Simulation summary

According to r²SCAN, an O atom (bonded to 3 In; to 4 In without the defect; 3.14 Å from the defect) at an O vacancy (charge 0; the missing O was bonded to 2 In and 1 Ga; nearest metals In at 1.7 Å, In at 1.9 Å, Ga at 2.0 Å, In at 3.6 Å and In at 3.8 Å) in amorphous ternary oxide containing indium and gallium in a mole ratio of 2 to 1 (remark: not checked against measurements; a learned potential made the glass; with the core hole its sign may differ) has an initial-state O 1s binding-energy shift (relative to its element's mean in the defect-free film) of -0.38 eV and an initial-state O 1s binding-energy shift (relative to the same atom without the defect) of -0.24 eV.

At the r²SCAN level, Si on an Al site at the metastable structure of the coincident-site interface of θ-CuAl2(001) (Al termination) with WC-type TaN(0001) (N termination) (1 solute per 1.08 nm², 3:15 surface unit cell match, twist angle 15°, TaN strain 0.1% and -3.7%) (remark: not checked against measurements; an idealized interface, with no sites tried inside the TaN; the clean interface may be only metastable; a lower structure may exist; the fracture surfaces are metastable; a lower, rearranged form isn't counted; the conductor would break within itself first) shows a free-surface segregation energy from a substitutional site in bulk CuAl2 (negative if bound) (solute on the CuAl2 fracture surface) of -0.47 eV.

At the HISS level, the point defect Vac_O in wurtzite beryllium oxide (P6_3mc, hexagonal) (total spin moment of 0 μB in the +2 charge state and 1 μB in the +1 charge state) (remark: such values missed their lab check) shows a vertical emission energy if radiative (electron capture at charge +2) of 4.01 eV, a vertical photoionization energy (electron release from charge +1) of 8.22 eV, a vertical emission energy if radiative (hole capture at charge +1) of 2.63 eV and a vertical photoionization energy (hole release from charge +2) of 6.83 eV.

According to transition-state theory on r²SCAN+rVV10, an adsorbed Mn monomer at a type-B step (triangular microfacet) on Au(111) (remark: this method missed its lab check on barriers; the adatom is metastable, as it's lower once it enters or rearranges the surface; only a scale, as the barrier is under 3 kT) has a rate per path of hopping on the terrace (25 °C) of 1.6e+11 s⁻¹, a rate per path of hopping on the terrace (100 °C) of 2.7e+11 s⁻¹, a rate per path of hopping on the terrace (250 °C) of 4.9e+11 s⁻¹ and a rate per path of hopping on the terrace (400 °C) of 7e+11 s⁻¹.